According to DFT (r2SCAN), ScAg8Zn2 [C2/m, monoclinic] has a R(450 nm) of 70 %, a R(550 nm) of 71 %, a R(633 nm) of 72 % and a R(650 nm) of 72 %.
At the DFT (r2SCAN) level, Sr2Pt4GeSb3 [P-4m2] shows a R(450 nm) of 40 %, a R(550 nm) of 50 %, a R(633 nm) of 53 % and a R(650 nm) of 53 %.
At the DFT (r2SCAN) level, Sc2Cu2Al [P4/mbm, tetragonal] shows a R(450 nm) of 54 %, a R(550 nm) of 55 %, a R(633 nm) of 51 % and a R(650 nm) of 53 %.
According to DFT (r2SCAN), BaIn6 [P4/nbm, tetragonal] has a R(450 nm) of 67 %, a R(550 nm) of 64 %, a R(633 nm) of 63 % and a R(650 nm) of 63 %.
According to DFT (r2SCAN), B2 CaTl has a R(450 nm) of 45 %, a R(550 nm) of 65 %, a R(633 nm) of 79 % and a R(650 nm) of 80 %.
At the DFT (r2SCAN) level, Ba3Mg2In [Cmmm] shows a R(450 nm) of 50 %, a R(550 nm) of 56 %, a R(633 nm) of 58 % and a R(650 nm) of 58 %.
According to DFT (r2SCAN), SrAlF6 [Fm-3m, cubic] has a R(450 nm) of 5 %, a R(550 nm) of 1 %, a R(633 nm) of 0.0 % and a R(650 nm) of 0.0 %.
At the DFT (r2SCAN) level, Sc2Ni2Si [C2/c, monoclinic] shows a R(450 nm) of 48 %, a R(550 nm) of 48 %, a R(633 nm) of 53 % and a R(650 nm) of 53 %.
According to DFT (r2SCAN), VNi2B4 [Immm, orthorhombic] has a R(450 nm) of 46 %, a R(550 nm) of 51 %, a R(633 nm) of 53 % and a R(650 nm) of 53 %.
According to DFT (r2SCAN), RuB4 [Pmmn, orthorhombic] has a R(450 nm) of 42 %, a R(550 nm) of 45 %, a R(633 nm) of 41 % and a R(650 nm) of 41 %.
At the DFT (r2SCAN) level, Y4Rh2Pd [R-3m, rhombohedral] shows a R(450 nm) of 40 %, a R(550 nm) of 52 %, a R(633 nm) of 56 % and a R(650 nm) of 56 %.
According to DFT (r2SCAN), Mg2Sb [P4/nmm, tetragonal] has a R(450 nm) of 49 %, a R(550 nm) of 44 %, a R(633 nm) of 44 % and a R(650 nm) of 42 %.
At the DFT (r2SCAN) level, Ag8In2Ga3 [P2/m, monoclinic] shows a R(450 nm) of 76 %, a R(550 nm) of 76 %, a R(633 nm) of 77 % and a R(650 nm) of 77 %.
According to DFT (r2SCAN), Mg4In3Sn2 [P-1] has a R(450 nm) of 83 %, a R(550 nm) of 82 %, a R(633 nm) of 81 % and a R(650 nm) of 81 %.
At the DFT (r2SCAN) level, Ba2Pd6AlSn [C2/m, monoclinic] shows a R(450 nm) of 54 %, a R(550 nm) of 52 %, a R(633 nm) of 51 % and a R(650 nm) of 50 %.
At the DFT (r2SCAN) level, CaPdPt3B [P6/mmm, hexagonal] shows a R(450 nm) of 53 %, a R(550 nm) of 58 %, a R(633 nm) of 60 % and a R(650 nm) of 59 %.